Task: estimate the HSE06 result for rhombohedral Eu6SeO12 (space group R-3).
Answer: calculated least direct gap 3.06 eV